Simulation summary

Task: estimate the vdW-DF3-opt2 result for the neutral point defect V_Ta (site 2 of 3) in triclinic CNbTa3 (space group No. 2) (30-atom supercell, referenced to the pure elements) (remark: doubtful: it includes the strain energy of another functional's geometry).
Answer: E_form 4.28 eV

Q: What does PBEsol give for the neutral point defect H_i in monoclinic Cd4S3Se2Zn (space group No. 8) (30-atom supercell, referenced to the pure elements)?
A: The E_form is 1.77 eV.

Q: What does HSE06 give for the neutral point defect V_Ag in tetragonal AgAl5Ni4 (space group No. 123) (40-atom supercell, referenced to the pure elements) (remark: doubtful: it includes the strain energy of another functional's geometry)?
A: The E_form is 0.59 eV.

Task: estimate the r²SCAN+rVV10 result for the neutral point defect V_H (4-fold site) in orthorhombic CoH3Lu (space group No. 63) (30-atom supercell, referenced to the pure elements).
Answer: E_form 1.02 eV

Q: What does r²SCAN+rVV10 give for the neutral point defect Pt_Co in tetragonal CoPt6Sn (space group No. 123) (32-atom supercell, referenced to the pure elements) (remark: doubtful: it includes the strain energy of another functional's geometry)?
A: The E_form is 0.88 eV.

Q: What does PBEsol give for a neutral Ca interstitial in Sr2CaAu4Ga3 (space group P-4m2) (30-atom cell, from the pure elements)?
A: The E_form is 0.67 eV.

Task: estimate the r²SCAN+SOC result for the neutral point defect V_Zr in tetragonal HfIr4Zn2Zr (space group No. 123) (32-atom supercell, referenced to the pure elements).
Answer: E_form 5.21 eV

Q: What does PBEsol give for the neutral point defect Cl_i in orthorhombic Cl5Cs2IrO (space group No. 63) (36-atom supercell, referenced to the pure elements)?
A: The E_form is 0.07 eV.

Q: What does LDA give for the neutral point defect V_Ge (site 3 of 8) in monoclinic Ge4Sn (space group No. 8) (30-atom host supercell, Ge-rich regime) (remark: doubtful: a label or description may not fit the structure that was computed)?
A: The E_form is 1.89 eV.

Q: What does OFR2 give for the neutral point defect O_i in rhombohedral SSbTi2 (space group No. 160) (52-atom supercell, referenced to the pure elements) (remark: doubtful: it includes the strain energy of another functional's geometry)?
A: The E_form is -2.07 eV.

Task: estimate the r2SCAN result for the neutral point defect V_Ti (14-fold site) in tetragonal Fe4GaTi3 (space group No. 123) (32-atom supercell, referenced to the pure elements) (remark: doubtful: it includes the strain energy of another functional's geometry).
Answer: E_form 3.81 eV

Task: estimate the r²SCAN+SOC result for the neutral point defect V_Au (next to 10 Au and 2 Ca) in cubic Au7Ca (space group No. 225) (32-atom host supercell, Au-rich regime).
Answer: E_form 0.33 eV

Task: estimate the rVV10 result for the neutral point defect V_Se (site 3 of 4) in monoclinic Hf3PtSe8 (space group No. 12) (36-atom supercell, referenced to the pure elements).
Answer: E_form 2.53 eV

Q: What does HSE06 give for the neutral point defect O_i in orthorhombic Ca3Cu2O5 (space group No. 71) (50-atom supercell, referenced to the pure elements) (remark: doubtful: it includes the strain energy of another functional's geometry)?
A: The E_form is 1.36 eV.

Task: estimate the r2SCAN result for a neutral As vacancy (site 1 of 2) in Al6P3As2Sb (space group Cm) (36-atom cell, from the pure elements).
Answer: E_form 4.16 eV

Task: estimate the PBEsol result for the neutral point defect V_Cd (site 4 of 4) in monoclinic Cd4MgS8Zn3 (space group No. 6) (32-atom supercell, referenced to the pure elements) (remark: doubtful).
Answer: E_form 3.98 eV

Q: What does HSE06 give for the neutral point defect V_Al (site 1 of 6) in monoclinic Al6GaN8Sc (space group No. 6) (32-atom supercell, referenced to the pure elements) (remark: doubtful: the cell, or its vacuum, may be too small for this result)?
A: The E_form is 8.64 eV.

Q: What does r2SCAN give for the neutral point defect H_i in orthorhombic MnO4W (space group No. 63) (36-atom supercell, referenced to the pure elements) (remark: not the ground state)?
A: The E_form is 1.39 eV.

Q: What does HSE06 give for the neutral point defect Zr_Ti (site 3 of 3) in tetragonal N2TiZr (space group No. 99) (48-atom supercell, referenced to the pure elements) (remark: doubtful: it includes the strain energy of another functional's geometry)?
A: The E_form is -0.28 eV.

Task: estimate the AM05 result for the neutral point defect V_Sn (next to 6 Te) in triclinic Ge3SSn3Te5 (space group No. 1) (24-atom supercell, referenced to the pure elements) (remark: doubtful: it includes the strain energy of another functional's geometry).
Answer: E_form 0.55 eV

Q: What does rSCAN give for the neutral point defect N_i in orthorhombic AlBGaN3 (space group No. 36) (24-atom supercell, referenced to the pure elements) (remark: doubtful: it includes the strain energy of another functional's geometry)?
A: The E_form is 2.61 eV.

Q: What does r2SCAN give for a neutral In vacancy (site 2 of 2) in Mg5AgIn4 (space group P4/mmm) (40-atom cell, from the pure elements) (remark: doubtful)?
A: The E_form is 0.80 eV.

Q: What does HSE06 give for the neutral point defect Si_i in orthorhombic Ge3Si2 (space group No. 44) (30-atom host supercell, Ge-rich regime) (remark: doubtful: it includes the strain energy of another functional's geometry)?
A: The E_form is 4.48 eV.

Task: estimate the HSE06 result for a neutral Pt-on-Cu antisite (site 1 of 3) in Sc6PtCu5 (space group Cmmm) (36-atom cell, from the pure elements) (remark: doubtful: it includes the strain energy of another functional's geometry).
Answer: E_form -2.42 eV